Calculated properties

| Formula | Symmetry | Case | Theory | Remark | Result |
|---|---|---|---|---|---|
| ZrFe₆Ge₆ | P6/mmm, #191 | (11-20)-plane biaxial strain: -1.2% | MACE-MPA-0 (machine-learned potential) | - | energy relative to the unstrained cell 3.705 meV/atom; mean in-plane stress, positive in tension -3.652 GPa |
| Fe₃CdSn | R3m, #160 | (0001)-plane biaxial strain: -1.5% | PET-OMat-S (machine-learned potential) | - | energy relative to the unstrained cell 4.999 meV/atom; mean in-plane stress, positive in tension -3.456 GPa |
| pre-perovskite lead titanate | I4/m, #87 | [110] axis strained uniaxially by +2% | MACE-MPA-0 (machine-learned potential) | - | energy relative to the unstrained cell 1.279 meV/atom; uniaxial stress, positive in tension 1.249 GPa |
| Nb2AsP | Imm2 | -1.5% biaxial strain in the (001) plane | PET-OMAD-S (machine-learned potential) | - | energy relative to the unstrained cell 6.712 meV/atom; mean in-plane stress, positive in tension -4.392 GPa |
| 6H-silicon carbide | P6₃mc, #186 | (11-20)-plane biaxial strain: +2.4% | PBEsol | doubtful | energy relative to the unstrained cell 19.66 meV/atom |
| C | - | sheet, -1.6% biaxial strain in its plane | SCC-DFTB+LJ (tight binding) | - | energy relative to the unstrained cell 24.42 meV/atom; mean in-plane stress, positive in tension -9.556 N/m |
| W₄Ag | Fmmm, #69 | under biaxial strain of +2.4% in the (001) plane, other dimensions fixed | MACE-MPA-0 (machine-learned potential) | - | energy relative to the unstrained cell 31.91 meV/atom; mean in-plane stress, positive in tension 12.16 GPa |
| AgInBi | Imm2, #44 | [010] axis strained uniaxially by -2% | PBE+D3(BJ) | doubtful | energy relative to the unstrained cell 1.173 meV/atom |
| PbSiGe₂ | P-4m2, #115 | [100] axis strained uniaxially by -1.2% | PBEsol | - | energy relative to the unstrained cell 0.930 meV/atom; uniaxial stress, positive in tension -0.944 GPa |
| HgMg₃S₂Se₂ | P3m1, #156 | (11-20)-plane biaxial strain: -2% | LDA | - | energy relative to the unstrained cell 4.037 meV/atom; mean in-plane stress, positive in tension -1.245 GPa |
| Zr2GeSiO8 | I-4 | -2% biaxial strain in the (001) plane | PBE | - | energy relative to the unstrained cell 11.93 meV/atom; mean in-plane stress, positive in tension -9.337 GPa |
| K₂MnS₂ | Ibam, #72 | [100] axis strained uniaxially by +0.8% | MACE-MPA-0+D3(BJ) (machine-learned potential) | - | energy relative to the unstrained cell 0.104 meV/atom; uniaxial stress, positive in tension 0.155 GPa |
| Co₃Fe | C2/m, #12 | (001)-plane biaxial strain: -1.2% | MEAM (force field) | - | energy relative to the unstrained cell 2.756 meV/atom; mean in-plane stress, positive in tension -3.244 GPa |
| Ga₅P₂As₂Sb | I-4m2, #119 | (001)-plane biaxial strain: +1.2% | PET-OMAD-S (machine-learned potential) | - | energy relative to the unstrained cell 2.090 meV/atom; mean in-plane stress, positive in tension 1.200 GPa |
| IrPtNi₆Si₈ | Pm, #6 | (001)-plane biaxial strain: -2.4% | PET-OMat-S (machine-learned potential) | - | energy relative to the unstrained cell 12.86 meV/atom; mean in-plane stress, positive in tension -6.720 GPa |
| W₃MoS₇Te | - | 2D form, biaxial strain ε_∥ = -2.4% | r2SCAN | - | energy relative to the unstrained cell 20.00 meV/atom; mean in-plane stress, positive in tension -4.574 N/m |
| GaAlAsSb | R3m | +2% biaxial strain in the (0001) plane, other dimensions held | PET-MAD-S 1.6+D3(BJ) (machine-learned potential) | - | energy relative to the unstrained cell 9.201 meV/atom; mean in-plane stress, positive in tension 2.773 GPa |
| Co₃NiGe₄ | R3, #146 | under biaxial strain of +1.6% in the (0001) plane, other dimensions fixed | PET-OMAD-S (machine-learned potential) | - | energy relative to the unstrained cell 7.019 meV/atom; mean in-plane stress, positive in tension 5.564 GPa |
| Cs4HfZrI12 | R-3m | -1% biaxial strain in the (10-10) plane | PET-OMat-S (machine-learned potential) | - | energy relative to the unstrained cell 0.466 meV/atom; mean in-plane stress, positive in tension -0.159 GPa |
| W₄S₃Se₅ | P3m1, #156 | (0001)-plane biaxial strain: -1.5% | GFN1-xTB (tight binding) | - | energy relative to the unstrained cell 5.615 meV/atom; mean in-plane stress, positive in tension -3.440 GPa |
| Ti₂Pt₂GeSi | Pmn2₁, #31 | uniaxial strain ∥ [010]: +1%, transverse dimensions constant | r2SCAN | - | energy relative to the unstrained cell 1.119 meV/atom; uniaxial stress, positive in tension 2.616 GPa |
| zinc-blende aluminum arsenide | F-43m, #216 | (001)-plane biaxial strain: -1.5% | PBEsol | - | energy relative to the unstrained cell 3.572 meV/atom; mean in-plane stress, positive in tension -1.687 GPa |
| Sr2MgIrO6 | Fm-3m | -2.4% biaxial strain in the (001) plane | PET-OMat-S (machine-learned potential) | not the ground state | energy relative to the unstrained cell 12.54 meV/atom; mean in-plane stress, positive in tension -6.955 GPa |
| Hf₄S₃Te₃Se₂ | - | 2D form, biaxial strain ε_∥ = -2% | PBE | - | energy relative to the unstrained cell 7.274 meV/atom; mean in-plane stress, positive in tension -1.347 N/m |
| HfZrCN | P-6m2, #187 | (0001)-plane biaxial strain: -2% | MACE-MPA-0 (machine-learned potential) | - | energy relative to the unstrained cell 18.00 meV/atom; mean in-plane stress, positive in tension -11.76 GPa |
| Ta₃NbO₁₀ | Pm, #6 | under biaxial strain of +3.6% in the (001) plane, other dimensions fixed | PET-MAD-S 1.6 (machine-learned potential) | - | energy relative to the unstrained cell 5.101 meV/atom; mean in-plane stress, positive in tension 1.156 GPa |
| NaLiW₂O₄ | C2/m, #12 | [010] axis strained uniaxially by +4.5% | PET-OMat-S (machine-learned potential) | doubtful: it relaxed to a cell whose proportions differ from the given one's by over 8% | energy relative to the unstrained cell 2.678 meV/atom; uniaxial stress, positive in tension 0.640 GPa |
| Sc₂InN₃ | Immm, #71 | uniaxial strain ∥ [010]: -3%, transverse dimensions constant | LDA | doubtful: it includes the strain energy of another functional's geometry | energy relative to the unstrained cell -11.98 meV/atom |
| Ba₂TiSnO₆ | Pmm2, #25 | (010)-plane biaxial strain: +1% | PET-OMat-S (machine-learned potential) | - | energy relative to the unstrained cell 1.884 meV/atom; mean in-plane stress, positive in tension 2.104 GPa |
| Ga₂SiTe | P3m1, #156 | (0001)-plane biaxial strain: +2% | r2SCAN+rVV10 | - | energy relative to the unstrained cell 8.994 meV/atom; mean in-plane stress, positive in tension 2.520 GPa |
| HfTiN₂ | P4/mmm, #123 | under biaxial strain of +2% in the (001) plane, other dimensions fixed | PBEsol | doubtful | energy relative to the unstrained cell 17.13 meV/atom |
| MoW2O9 | Cmmm | +3% uniaxial strain along [001], other dimensions held | r2SCAN | - | energy relative to the unstrained cell 22.32 meV/atom; uniaxial stress, positive in tension 15.18 GPa |